Computed values

compound  space group  case  functional  remark  result
MgLaSn  P4/nmm  (100) face, 18.4 Å thick  HSE06  doubtful: it includes the strain energy of another functional's geometry  surface energy 0.98 J/m²
ordered LaAs0.5Sb0.5  P4/mmm  -  PBEsol  -  volume 31.1 Å³ per atom
HfTiBi  Pnma  neutral bismuth vacancy defect (VBi), 24-site supercell, all Δμ = 0 relative to the elemental phases  PBEsol  -  formation energy 2.19 eV
Sc4Co5RhSn4  Pm  -  PET-OMat-S (machine-learned potential)  -  shear modulus (Hill average) 61.20 GPa; Young's modulus (Hill average) 157.0 GPa; highest zone-centre vibration of the computed cell 263.0 cm⁻¹; energy of mixing from Sc2Rh3Sn2 and Sc2Co3Sn2 in the R3m structure 3.504 meV/atom; Poisson's ratio (Hill average) 0.282; longitudinal speed of sound in a polycrystal 5.239 km/s